DFT results

| Compound | Symmetry | Case | experimental value | Method | Remark | Result |
|---|---|---|---|---|---|---|
| aqueous half-reaction [MoOF3(OH)(H2O)]⁻ + H⁺ + e⁻ ⇌ [MoF3(OH)2(H2O)]⁻ | - | - | - | ωB97M-V/C-PCM//B3LYP-D4 with no outer waters | the same calculation in ωB97M-V/SMD missed its lab check | standard electrode potential relative to the standard hydrogen electrode (SHE) -0.36 V |
| Al(C2H5)I2(ads) → AlI2(ads) + C2H5(ads) on Al-terminated theta-CuAl2(001) | - | - | - | optB88-vdW//rev-vdW-DF2 | the same calculation in rev-vdW-DF2 missed its lab check | activation energy from the adsorbed reactant 0.79 eV; transition-state energy referenced to the vapour-phase reactant -1.31 eV |
| antipolar orthorhombic (Pbca) ZrO2 with Y on 12.5% of the cation sites and compensating vacancies on 3.12% of the O sites, with the dopants filling adjacent cation planes in turn, normal to the polar phase's a axis | - | stress-free, Zr28Y4O62 cell | - | HSE06 on r2SCAN+rVV10 geometries | not checked against measurements; the polar phase is strongly distorted | shift of the highest occupied level from its position in the polar Pca2_1 phase, using anion alignment -0.06 eV; conduction-band offset relative to the polar Pca21 phase (anion-aligned) -0.16 eV |
| NbSi2 | P6422 | (11-21) facet, outer planes as cut: NbSi/Si/Si/NbSi at depths of 0.0/0.1/1.5/1.6 Å | NbSi2 (P6222): work function = 4.18 eV (298 K) | r2SCAN+rVV10//rev-vdW-DF2 | not checked against measurements | WF 4.3 eV |
| IrO(hfac)* dissociation to IrO* + hfac* on the (111) face of iridium | - | hfac: hexafluoroacetylacetonate | - | r2SCAN+rVV10//rev-vdW-DF2 | this method puts whole depositions too far uphill | reaction energy for separately adsorbed reactants and products -0.58 eV |
| Y,F-codoped polar orthorhombic ZrO2 (Pca2₁) with Y on 12.5% of cation sites and F on 6.25% of anion sites | - | cell and ions relaxed to zero stress, single Zr28Y4O60F4 SQS cell, single-domain state, 1 along the long axis, 3 along P measured from the fluorite phase | - | r2SCAN+rVV10 | not checked against measurements | elastic stiffness constant C44 80 GPa; elastic stiffness constant C55 81 GPa; elastic stiffness constant C66 112 GPa |
| WC | P-6m2 | Li solute, rich limits from the elemental reference phases or the onset of spontaneous vacancy formation, neglecting secondary compound phases | - | optB86b-vdW on r2SCAN geometries | the same calculation in r2SCAN missed its lab check | W-rich equilibrium activation enthalpy of diffusion via V_W, with its most stable site as the zero of energy 10.68 eV; equilibrium Ea for W-vacancy-assisted diffusion from the ground-state site, C-rich 9.70 eV |
| α-CaF2 | - | fluorine monovacancy, charge -1, atom: F with 4 Ca at 2.30 to 2.39 Å, 2.8 Å from the defect | - | r2SCAN meta-GGA | leaves out electrons in basins with no nucleus | net Bader charge on F in the ground state -0.87 e; F Bader charge variation ΔQ with respect to the perfect lattice -0.02 e |
| In single atom + V_S(top) in free-standing 1T-ZrS2 monolayer | - | as adsorbed, incident from above, supercell with 47 atoms in the sheet | - | r2SCAN+rVV10 | the spin state depends on the k-mesh | E_HOMO − E_vac (atom side) -5.08 eV; lowest unoccupied molecular orbital (LUMO) energy with respect to the vacuum on the atom's side of the sheet -4.99 eV |
| amorphous MoN | - | ISPIN = 1 | - | RPBE on rescaled r2SCAN cells | not checked against measurements; a learned potential made the glass | ρm 7.75 g/cm^3 |
| gaseous Ta(iPr)Cl4⁻ | - | doublet, anion of: tetrachloro(isopropyl)tantalum | - | ωB97X-D3(BJ) | - | ∠(Cl–Ta–Cl)_max 178 deg |
| free-standing (111) slab of polar orthorhombic (Pca21) ZrO2 with 5 cation layers | - | P ∥ c, 5 H2O(ads) per face, 46 Å² cell | - | r2SCAN+rVV10 | the same calculation in HSE06 missed its lab check; some molecules are loosely bound and turn easily; sensitive to the arrangement of H; the k-mesh can miss a band edge | depth of the bulk valence band maximum below the vacuum level of the positive polar face 5.43 eV; ionisation energy from the bulk band edge (polarisation's negative face) 7.49 eV |
| β-Si3N4(0001) with 6.0 NH2 and 6.0 NH per nm² | - | surface N atom (bonded to 2 H and Si, and to Al of the adsorbate; donating an H bond to N; level with the adsorbate-free surface's top heavy atom; one of 2 alike) beside the adsorbed product of the step N-AlMe2* + NH3 → N-AlMe(NH2)* + CH4 (earlier: AlMe3 monomer binds at N-H and loses Me as CH4), coverage 0.67 per nm² | - | r2SCAN ΔSCF on r2SCAN+rVV10 geometries | its lab check passed, but had no case like this; the product may have lower forms | binding energy Eb of the nitrogen 1s level with respect to the vacuum level of the surface without adsorbates (calibrated to one measured line) 402.85 eV; ΔEB(N 1s) relative to the substrate line 2.43 eV; initial-state component of the N 1s binding energy shift with respect to the substrate line 1.59 eV; final-state relaxation term in BE(N 1s) − BE(substrate N 1s) 0.84 eV |
| amorphous oxide with a metal composition of In:Ga:Zn = 4:2:3 | - | O atom (bonded to 2 In and 1 Ga at 1.83 to 2.18 Å), quenched sample no. 5, free of defects | - | r2SCAN meta-GGA | such values missed their lab check; a learned potential made the glass | NQCC C_Q for ¹⁷O 4.31 MHz; electric-field-gradient (EFG) asymmetry η 0.66 |
| the aqueous equilibrium [InCl3(H2O)3] + Cl⁻ ⇌ [InCl4(H2O)2]⁻ + H2O | - | - | - | ωB97M-V/SMD//B3LYP-D4 with 12 explicit outer waters plus a DLPNO-CCSD(T) correction found without them | the same calculation in ωB97M-V/SMD missed its lab check; the method's mean absolute error on like measurements is 2.3 log units | base-10 logarithm of the binding constant K at 25 °C 2.4 |
| gaseous Al(dmae) | - | name: (2-dimethylaminoethoxo)aluminium | - | binary-encounter-Bethe (BEB) theory on Hartree-Fock orbitals with an ωB97M-V threshold | not checked against measurements | ionization rate constant Kiz for Maxwellian electrons at Te = 2 eV 1.3e-15 m³/s; ionization rate constant Kiz for Maxwellian electrons at Te = 3 eV 6.6e-15 m³/s; ionization rate constant Kiz for Maxwellian electrons at Te = 5 eV 3e-14 m³/s; ionization rate constant Kiz for Maxwellian electrons at Te = 10 eV 1.3e-13 m³/s |
| amorphous SiO2 with 4.1 OH/nm² | - | band of the antisymmetric C-H stretch of CH2 bonded to two C (mixed with the antisymmetric C-H stretch of CH2 bonded to C and Si; one mode per cell) at the reacting site after the step O-H* + Si(nPr)(OMe)3 → O-Si(nPr)(OMe)2* + MeOH, simulation cell of 1.5 nm² | - | DFT (PBEsol) | not checked against measurements; one small patch, and a learned potential made the glass; the product may have lower forms | IIR per cell (E ⊥ surface) 0.6 km/mol |
| CH3CH(CH3)CH3(a) → CH3C(CH3)CH3(a) + H(a) on the (110) face of CsCl-prototype RuSi terminated by both Ru and Si | - | - | - | harmonic transition-state theory on optB88-vdW//rev-vdW-DF2 | the same calculation in rev-vdW-DF2 missed its lab check on barriers | log10 of the rate constant of the forward reaction in s⁻¹ at 200 °C -1.5; log10 of the rate constant of the forward reaction in s⁻¹ at 300 °C 0.9; log10 of the rate constant of the forward reaction in s⁻¹ at 400 °C 2.6; log10 of the site-normalized backward rate constant in s⁻¹ at unit coverages, 300 °C 6.0; base-10 logarithm of the reactive sticking coefficient at 300 °C -9.8 |
| amorphous In-Ga-Zn oxide (In:Ga:Zn = 3:2:1) | - | O vacancy (charge +1; the missing O was bonded to 2 In, 1 Ga and 1 Zn; nearest metals Ga at 2.0 Å, Zn at 2.5 Å, In at 2.7 Å, In at 3.1 Å and In at 3.6 Å) | - | LAK on r2SCAN geometries | not checked against measurements; a learned potential made the glass; it may ionize in a larger cell; this form is never the stable one in HSE06 | root-mean-square width of the entire electron spin resonance spectrum arising from indium, gallium and hydrogen hyperfine interactions 89.9 mT; standard deviation σ of the entire In, Ga and H hyperfine pattern in ESR after removing the nucleus with the largest contribution 38.4 mT; normalized participation ratio of the spin density (~170-atom cell) 0.038 |
| wurtzite AlN with 16.7% In on the cation sublattice | - | uniform switching path through layered-hexagonal, (0001) film, ε_biax = +2%, one quasirandom Al40In8N48 cell | - | DFT (PBEsol) | the same calculation in r2SCAN+rVV10 missed its lab check; real films switch at far lower fields | Ec (intrinsic, max. path slope, forward) 29.4 MV/cm; Ec (intrinsic, max. path slope, backward) 29.2 MV/cm |
| gaseous Ge(vinyl) | - | name: vinylgermanium | - | r2SCAN-D4//ωB97X-D3(BJ) | not checked against measurements | ionization energy without geometry relaxation 7.12 eV; adiabatic ionisation energy 6.95 eV; EA (vertical) 1.09 eV; electron affinity E(optimized neutral) − E(optimized anion) 1.25 eV; E(neutral) − E(anion) at the anion's equilibrium geometry 1.26 eV |
| gas-phase dissociative electron attachment e⁻ + SiH3(OEt) → SiH2(OEt)⁻ + H | - | - | - | PBE0-D3(BJ)//ωB97X-D3(BJ) | not checked against measurements | thermodynamic threshold energy at 0 K 2.50 eV |
| MoOF3 on Mo(110) | - | - | - | rev-vdW-DF2 | this method missed its lab check on binding energies | harmonic Gibbs free energy of adsorption at 10 Pa and 200 °C -2.70 eV; harmonic Gibbs free energy of adsorption at 10 Pa and 300 °C -2.39 eV; harmonic Gibbs free energy of adsorption at 10 Pa and 400 °C -2.09 eV |
| amorphous InGaZnO4 | - | Ga atom (bonded to 4 O; 3.28 Å from the defect) at an O vacancy holding one H (charge -1; as H on metal; the missing O was bonded to 1 In, 1 Ga and 2 Zn; nearest metals Zn at 1.9 Å, Zn at 2.1 Å, In at 2.7 Å, Ga at 2.7 Å and Zn at 3.1 Å) | - | LAK on r2SCAN geometries | such values missed their lab check; a learned potential made the glass; metals trap two of the electrons, and in HSE06 such forms are almost never as stable as charge +1 | gallium-71 quadrupolar coupling C_Q 16.4 MHz |